Simulation summary

We ran B2GP-PLYP-D3(BJ)//ωB97X-D3(BJ) on gaseous Ga(SiCl3)Cl2 (name: dichloro(trichlorosilyl)gallium) (remark: not checked against measurements) and found that its IE_v is 10.49 eV, its adiabatic ionization energy is 9.73 eV, its vertical electron affinity is 0.89 eV, its adiabatic electron affinity (EA_a) is 2.03 eV and its vertical detachment energy (VDE) of the anion is 3.16 eV.

When the reaction [C2H3O2]* + MoO2Cl2 → Cl* + [C2H3O2]MoO2Cl* at a full inhibitor layer of acetic acid (bound by AcOH + OH* → C2H3O2* + H2O; 3.9 per nm²), less one molecule per cell, on amorphous Ta2O5 with 4.7 OH per nm² (1.27 nm² cell) is calculated with r²SCAN+rVV10 (remark: one patch of a glass that a learned potential made; the slab has a lower form), the transition-state Bader charge of the reacting Ta atom is 2.98 e, the transition-state Bader charge of the reacting O atom is -1.28 e, the transition-state Bader charge of the reacting Mo atom is 2.63 e and the transition-state Bader charge of the reacting Cl atom is -0.64 e.

When the gas-phase dissociative electron attachment e⁻ + SiH3(OtBu) → SiH2(OtBu)⁻ + H is calculated with ωB97M-V//ωB97X-D3(BJ) (remark: not checked against measurements), the thermochemical reaction threshold ΔE(0 K) is 2.62 eV.

When gaseous GeCl(OEt)⁺ (doublet, cation of: chloro(ethoxo)germanium) is calculated with ωB97X-D3(BJ), the R_Ge–Cl is 2.076 Å, the R_Ge–O is 1.711 Å and the angle between the Ge–Cl and Ge–O bonds is 114 °.